r2SCAN+rVV10 run on hydroxylated α-cristobalite SiO2(101) (single silanols, 4.9 OH/nm²), band of the antisymmetric N-C stretch of CH3 bonded to N (mixed with the rock of CH3 bonded to N; the lower in wavenumber of 2 such; one mode per cell) at the reacting site after the step O-H* + SiMe2(NMe2)2 → O-SiMe(NMe2)2* + CH4, lateral cell size 1.6 nm² (remark: the product may have lower forms) finished: mean internuclear distance r of the bonds taking part in the stretch = 1.467 Å, Cartesian spring constant between the bonded atoms along the internuclear axis = 19.0 eV/Å², portion of the band attributable to the stated motion = 56 %